Calculated properties

Calculations on an O atom (bonded to 2 In and 2 Ga at 1.89 to 2.35 Å) in amorphous In-Ga oxide (In:Ga = 3:1) (defect-free, quenched sample 2) with r²SCAN with semicore states (remark: such values missed their lab check; a learned potential made the glass) yield a ¹⁷O quadrupolar coupling constant C_Q of 3.86 MHz.
Calculations on an O atom (bonded to 2 Ga and 1 Zn at 1.84 to 1.89 Å) in underdense amorphous InGaZnO4 of density 5.53 g/cm³ (pristine, quenched model 7) with LAK on r²SCAN geometries (remark: such values missed their lab check; a learned potential made the glass) yield a ¹⁷O quadrupolar coupling constant C_Q of 4.89 MHz.
Calculations on an O atom (bonded to 2 In, 1 Ga and 1 Zn; 2.88 Å from the defect) at an O vacancy holding one H (charge -1; as H on metal; the missing O was bonded to 1 Ga and 3 Zn; nearest metals Zn at 1.7 Å, Zn at 1.8 Å, Zn at 2.3 Å, Ga at 2.8 Å and In at 3.5 Å) in amorphous multicomponent oxide with In, Ga and Zn cations in a mole ratio of 1:2:1 with LAK on r²SCAN geometries (remark: such values missed their lab check; a learned potential made the glass; metals trap two of the electrons, and in HSE06 such forms are almost never as stable as charge +1; the sign means little, as η is near 1) yield a ¹⁷O quadrupolar coupling constant C_Q of -2.39 MHz.
Calculations on an O atom (bonded to 2 In and 2 Zn; 2.88 Å from the defect) at an O vacancy holding two H (charge +2; as one H on metal and a hydroxyl; the missing O was bonded to 3 In and 1 Ga; nearest metals Ga at 1.8 Å, In at 2.3 Å, In at 2.5 Å, In at 2.5 Å and Ga at 3.6 Å) in amorphous In-Ga-Zn oxide (In:Ga:Zn = 2:1:2) with DFT (r2SCAN) (remark: such values missed their lab check; a learned potential made the glass) yield a ¹⁷O quadrupolar coupling constant C_Q of -1.85 MHz and an asymmetry parameter η of the electric field gradient tensor of 0.81.
With HSE06 on r²SCAN geometries, we obtain for an O atom (bonded to 3 Ga; 3.70 Å from the defect) at interstitial H (charge -1; as a hydroxyl; nearest metals Ga at 2.5 Å, Zn at 2.5 Å, Ga at 2.6 Å, In at 3.0 Å and Zn at 3.4 Å) in amorphous multicomponent oxide with In, Ga and Zn cations in a mole ratio of 1:3:2 (remark: such values missed their lab check; a learned potential made the glass; metals trap two of the electrons, and in HSE06 such forms are almost never as stable as charge +1) a ¹⁷O quadrupolar coupling constant C_Q of 6.41 MHz.
Calculations on an O atom (bonded to 3 In and 1 Ga; 3.33 Å from the defect) at an O vacancy holding one H (charge -1; as H on metal; the missing O was bonded to 2 In and 2 Ga; nearest metals In at 2.0 Å, In at 2.3 Å, Ga at 2.3 Å, Ga at 2.3 Å and In at 2.9 Å) in amorphous multicomponent oxide with In, Ga and Zn cations in a mole ratio of 3:2:1 with DFT (r2SCAN) (remark: such values missed their lab check; a learned potential made the glass; it may ionize in a larger cell; metals trap two of the electrons, and in HSE06 such forms are almost never as stable as charge +1) yield a ¹⁷O quadrupolar coupling constant C_Q of 1.29 MHz and an asymmetry parameter η of the electric field gradient tensor of 0.64.
Calculations on an O atom (bonded to 2 In and 2 Ga; 3.64 Å from the defect) at interstitial H (charge -1; as H on metal; nearest metals Zn at 1.6 Å, In at 1.8 Å, In at 3.0 Å, Ga at 3.2 Å and In at 3.2 Å) in amorphous multicomponent oxide with In, Ga and Zn cations in a mole ratio of 4:1:1 with DFT (r2SCAN) (remark: such values missed their lab check; a learned potential made the glass; usually not the lowest form at this charge) yield a ¹⁷O quadrupolar coupling constant C_Q of -2.41 MHz and an asymmetry parameter η of the electric field gradient tensor of 0.62.
With LAK on r²SCAN geometries, we obtain for an O atom (bonded to 3 Ga and 1 Zn at 1.96 to 2.09 Å) in non-crystalline Ga-Zn oxide of metal composition Ga:Zn = 1:1 (pristine, quenched model 2) (remark: such values missed their lab check; a learned potential made the glass) a ¹⁷O quadrupolar coupling constant C_Q of 2.14 MHz.